DFT results

compound	space group	functional	maximum thickness-shear electromechanical coupling coefficient k² [%]	maximum e31,f of a clamped film [C m⁻²]	largest energy harvesting figure of merit e31,f²/ε [GPa]
Sm3CuSiS7	P63	r2SCAN	6.9	0.86	5.0
Cu₂CdGeTeS₃	No. 8	r2SCAN	1.0	0.20	0.4
sillenite bismuth silicon oxide	-	r2SCAN	3.5	0.77	1.3
AgMg₂AlTe₄	No. 121	r2SCAN+rVV10 and r2SCAN	1.4	0.15	0.3